Simulation summary

LiNi5Sn3 [P6322], (10-10) surface
functional: r2SCAN meta-GGA
E_vac − EF: 4.3 eV

(1 1 1)-oriented C15 PrOs2 surface
functional: r²SCAN+rVV10
E_vac − EF: 2.6 eV

(1 0 1)-oriented Ti4WC4N surface [C2/m, no. 12]
functional: r2SCAN meta-GGA
E_vac − EF: 3.6 eV

(1 0 1)-oriented MoIrB surface [Pnma, no. 62]
functional: r2SCAN meta-GGA
E_vac − EF: 4.9 eV

Pd2AlO6 [Cmmm], (010) surface
functional: r2SCAN meta-GGA
E_vac − EF: 7.2 eV

(1 0 5)-oriented NaY2S3 surface [Immm, no. 71]
functional: r2SCAN meta-GGA
E_vac − EF: 2.4 eV

(1 0 1)-oriented Sr5Ge3 surface [P4/ncc, no. 130]
functional: r2SCAN meta-GGA
E_vac − EF: 2.6 eV

(10-17)-oriented CoNi surface [R-3m, no. 166]
functional: r2SCAN meta-GGA
E_vac − EF: 4.7 eV

(1 1 -1)-oriented TaWB2 surface [P2_1/m, no. 11]
functional: r2SCAN meta-GGA
E_vac − EF: 4.8 eV

(2 0 1)-oriented Ti4Os5Ge surface [C2/m, no. 12]
functional: r2SCAN meta-GGA
E_vac − EF: 4.3 eV

(1 2 1)-oriented NiCuSb2 surface [Pnnm, no. 58], non-spin-polarized
functional: r2SCAN meta-GGA
E_vac − EF: 4.5 eV

(0 1 0)-oriented CaFe2Al8Si2 surface [Cmcm, no. 63], non-spin-polarized
functional: r2SCAN meta-GGA
E_vac − EF: 4.6 eV

(0001)-oriented LaPt2Al surface [P6_3/mmc, no. 194]
functional: r2SCAN meta-GGA
E_vac − EF: 1.8 eV

(11-20)-oriented YHfRe3Os surface [P6_3mc, no. 186]
functional: r2SCAN meta-GGA
E_vac − EF: 4.0 eV

(1 1 0)-oriented WCo2Zn surface [Fm-3m, no. 225]
functional: r2SCAN meta-GGA
E_vac − EF: 4.8 eV

Zr3N2S2 [R-3m], (0001) surface
functional: r²SCAN+D4
E_vac − EF: 5.8 eV